DFT results

Crystal  Space group  Case  Theory  Remark  Residual resistivity ρ_0 [micro-ohm cm]  Specific residual resistivity of the defects ρ_0/c [μΩ cm per % of sites]
ZrSi2  Cmcm, no. 63  randomly located silicon vacancy defects (V_Si), 2.9 defects per 100 lattice sites, i.e. 4% of the Si sublattice, static lattice, directionally averaged  PBEsol + Kubo-Greenwood  not checked against measurements  142  48